| Compound | Case | Theory | Remark | Reaction energy excluding product desorption [eV] | Reaction energy to the adsorbed product in its lowest form found [eV] |
|---|---|---|---|---|---|
| Ru(0001) with 6.0 Cl per nm² on its terrace | etch step *RuOCl2 + *Cl → RuOCl3(g) (the Ru is an adatom, and takes Cl from the terrace), 1.01 nm² cell | rev-vdW-DF2//r²SCAN+rVV10 | not checked against measurements | 0.13 | -0.25 |